## LiYSi (P-62m)
DFT-r2SCAN results
incompressibility: 65 GPa

## NiCuAl (P-3m1)
DFT-r2SCAN results
incompressibility: 168 GPa

## Eu3ZnN (#221)
DFT-r2SCAN results
incompressibility: 48 GPa

## RbBaAuO2 (#65)
DFT-r2SCAN results
incompressibility: 54 GPa